formula & system & theory & remark & result \\
\hline
pristine W(110) & MoCl5 adsorbed on a full inhibitor layer of thiophene (bound by thiophene → C4H4S*; 2.7 per nm²), less one molecule per cell,, 1.48 nm² supercell & transition-state theory on r2SCAN+rVV10 & not checked against measurements; with estimated vibrations & Arrhenius activation energy of molecular desorption (400 °C) 4.43 eV; log10 of the prefactor of molecular desorption in s⁻¹ (400 °C) 18.7; log10 of the rate constant of molecular desorption in s⁻¹ (250 °C) -24.0; log10 of the rate constant of molecular desorption in s⁻¹ (400 °C) -14.5; log10 of the rate constant of molecular desorption in s⁻¹ (550 °C) -8.5 \\
amorphous SiO₂ surface bearing 4.1 OH groups per nm² & MoO2Cl2 adsorbed on a full inhibitor layer of methanesulfonic acid (bound by MeSO3H + OH* → CH3SO3* + H2O; 3.4 per nm²), 1.45 nm² supercell & transition-state theory on r2SCAN+rVV10 & not checked against measurements; one patch of a glass that a learned potential made; the slab has a lower form; with estimated vibrations & Arrhenius activation energy of molecular desorption (400 °C) 0.49 eV; log10 of the prefactor of molecular desorption in s⁻¹ (400 °C) 16.4; log10 of the rate constant of molecular desorption in s⁻¹ (250 °C) 11.7; log10 of the rate constant of molecular desorption in s⁻¹ (400 °C) 12.8 \\